Computed values

The (001) surface of cotunnite HfO2 in Pnma (6.5 Å film) was studied in r²SCAN, where its E_vac − E_VBM equals 7.14 eV.